Simulation summary

compound  symmetry  system  theory  longest distance from P to its first shell of neighbours [Å]  change in volume [%]
PS  C2/c, no. 15  at 4 gigapascals  HSE06+D3  2.311  -21.61